{"formula": "KLi2Sb", "sg": "Pmmn", "xc": "DFT-HSE06", "calculated E_g [eV]": 1.47}
{"formula": "Ru₂RhCoAl₄(112̄0) slab", "sg": "R3m, #160", "case": "t_film = 4.2 Å", "xc": "DFT-HSE06", "electronic density of states near the Fermi level (within about 0.2 eV) [states/eV per atom]": 0.393, "spin polarisation in the vicinity of the Fermi level [%]": -14.04, "maximum local spin moment [μ_B]": 1.928}